DFT results

formula  space group  case  method  remark  result
NiAs-type NbS  P63/mmc  -  r2SCAN meta-GGA  -  lowest optical phonon at the zone centre (negative if imaginary) 146.7 cm⁻¹
NiAs-type platinum monobismuthide  -  -  r2SCAN meta-GGA  -  lowest optical phonon at the zone centre (negative if imaginary) 66.97 cm⁻¹
tetragonal SiZrO$_{4}$  I$\bar{4}$m2  -  rigid-ion Morse (force field)  doubtful: it relaxed to a cell whose proportions differ from the given one's by over 8%  lowest optical phonon at the zone centre (negative if imaginary) -204.6 cm⁻¹
TiSiTe  -  sheet  DFT (PBEsol)  -  lowest optical phonon at the zone centre (negative if imaginary) 70.08 cm⁻¹
SnPbTi2O6  P4mm  -  DFT (PBE)  -  lowest optical phonon at the zone centre (negative if imaginary) 73.73 cm⁻¹; mean electronic relative permittivity 6.217; long-wavelength refractive index (mean over directions) 2.493; birefringence (extraordinary less ordinary index) -0.030
In2GaAlS6  P-6m2  -  SevenNet-0 (machine-learned potential)  -  lowest optical phonon at the zone centre (negative if imaginary) -66.13 cm⁻¹
orthorhombic AlHfB$_{4}$  Pmmm  -  PET-OMat-S (machine-learned potential)  -  lowest optical phonon at the zone centre (negative if imaginary) 134.2 cm⁻¹
LiNbO3  Pm-3m  -  LAK  -  lowest optical phonon at the zone centre (negative if imaginary) -237.7 cm⁻¹
monoclinic Ni$_{3}$PdGeSi$_{3}$  Pm  -  MACE-MPA-0 (machine-learned potential)  -  lowest optical phonon at the zone centre (negative if imaginary) 109.2 cm⁻¹
fluorite-type cobalt disilicide  -  under biaxial strain of -1.5% in the (111) plane  SevenNet-l3i5 (machine-learned potential)  -  lowest optical phonon at the zone centre (negative if imaginary) 289.8 cm⁻¹
orthorhombic AlInRu$_{2}$Sc$_{4}$  Pmmm  -  PET-OMat-S (machine-learned potential)  -  lowest optical phonon at the zone centre (negative if imaginary) 76.87 cm⁻¹
rhombohedral AgCo$_{3}$W$_{2}$  R$\bar{3}$m  -  MACE-MPA-0 (machine-learned potential)  -  lowest optical phonon at the zone centre (negative if imaginary) -77.98 cm⁻¹
GaAlP2  P3m1  -0.8% uniaxial strain along [0001]  DFT (PBE)  -  lowest optical phonon at the zone centre (negative if imaginary) 89.71 cm⁻¹
BaCaSn2O6  P4mm  -  MACE-MPA-0 (machine-learned potential)  -  lowest optical phonon at the zone centre (negative if imaginary) -56.61 cm⁻¹
orthorhombic ordered Si$_{0.5}$Ge$_{0.25}$Sn$_{0.25}$  Pmm2  +4.5% shear deformation between [100] and [001]  DFT-LDA  -  lowest optical phonon at the zone centre (negative if imaginary) 75.01 cm⁻¹
ordered GaTe$_{0.5}$Se$_{0.5}$  -  two-dimensional crystal, uniaxially strained by +4.5% along a shortest lattice vector, transverse dimensions unchanged  DFT (PBE)  -  lowest optical phonon at the zone centre (negative if imaginary) 46.91 cm⁻¹
Cu2InAlO4  P-3m1  -  LDA+U  -  lowest optical phonon at the zone centre (negative if imaginary) 36.34 cm⁻¹
tetragonal GaScCaC$_{2}$  P$\bar{4}$m2  -  DFT (PBEsol)  -  lowest optical phonon at the zone centre (negative if imaginary) -104.3 cm⁻¹
monoclinic GeSi$_{5}$  P2/m  at 2 GPa  GFN1-xTB (tight binding)  -  lowest optical phonon at the zone centre (negative if imaginary) 64.26 cm⁻¹
Hf2WSiO8  R3m  -  PET-OMat-S (machine-learned potential)  -  lowest optical phonon at the zone centre (negative if imaginary) -112.9 cm⁻¹
trigonal Mg$_{2}$BaP$_{2}$  P$\bar{3}$m1  -  DFT (PBE)  -  lowest optical phonon at the zone centre (negative if imaginary) 100.2 cm⁻¹; mean electronic relative permittivity 8.388
trigonal Sc$_{2}$BaSi$_{2}$O$_{8}$  P$\bar{3}$  -  SevenNet-l3i5 (machine-learned potential)  -  lowest optical phonon at the zone centre (negative if imaginary) 69.32 cm⁻¹
RbScSiO4  P63  -  MACE-MPA-0 (machine-learned potential)  -  lowest optical phonon at the zone centre (negative if imaginary) 55.60 cm⁻¹
BAl2As2Sb  P3m1  -  PET-OMat-S (machine-learned potential)  -  lowest optical phonon at the zone centre (negative if imaginary) 55.65 cm⁻¹